Calculated properties

Crystal	Symmetry	Functional	Largest ωLO among the polar modes [cm-1]
trigonal RhFe2Ba3O9	P-3m1, #164	r²SCAN+U and HSE06	713
monoclinic MoY2Ba3O9	C2/c, #15	r2SCAN	737
tetragonal ZnCa3ON2	P4/mmm, #123	r2SCAN	767
tetragonal In2TeSe2	I41md, #109	r²SCAN and r²SCAN+rVV10	239
monoclinic Cs2S2O8	P21/c, #14	r2SCAN	1324
monoclinic CoBaF4	Cc, #9	PBEsol+U	490
monoclinic CoTeO4	P21/c, #14	r²SCAN+U and HSE06	763
monoclinic Ti7Zr5O24	P2, #3	r2SCAN	829
trigonal CoSbAsO6	P-31c, #163	r²SCAN+U and HSE06	745
tetragonal VTaHfO6	P42nm, #102	r²SCAN+U and HSE06	812
triclinic V2AlScO6	P1, #1	r²SCAN+U and HSE06	776
orthorhombic CdAg2SiTe2Se2	Fmm2, #42	r²SCAN and r²SCAN+rVV10	390